DFT results

With HSE, we obtain for zirconium on the titanium site (5-fold site) in HfTi2GeO8 (Cm, No. 8) (1 out of 6) a substitutional energy of -0.91 eV.
With r2SCAN+SOC, we obtain for arsenic on the iridium site in L12 VIr3 (1 out of 24) (remark: doubtful: it includes the strain energy of another functional's geometry) a substitutional energy of 1.67 eV.
With r²SCAN, we obtain for vanadium on the tin site in NiAs-type SnCu (P63/mmc, No. 194) (1 out of 16) a substitutional energy of 1.28 eV.
With r2SCAN+D3(BJ)-ATM, we obtain for fluorine on the oxygen site (next to 1 Cd and 3 Zn) in Mg2CdZnO4 (P3m1, No. 156) (1 out of 16) (remark: doubtful: it includes the strain energy of another functional's geometry) a substitutional energy of -0.08 eV.
Calculations on Cd substituting for Ti in D019 Ti3In (P63/mmc) (1 in 18) with HSE yield a substitutional energy of 0.61 eV.
With SG4, we obtain for Au substituting for Ag (next to 10 Ag and 2 Pd) in Pd2Ag7 (P-31m) (1 in 21) a substitutional energy of -0.17 eV.
Calculations on silver on the copper site (site 1 of 2) in RhCu3 (I4/mmm, No. 139) (1 out of 24) with r²SCAN yield a substitutional energy of 0.58 eV.
With vdW-DF-C09, we obtain for Au substituting for Al (site 1 of 3) in WAl5 (P6322) (1 in 30) (remark: doubtful: it includes the strain energy of another functional's geometry) a substitutional energy of 0.83 eV.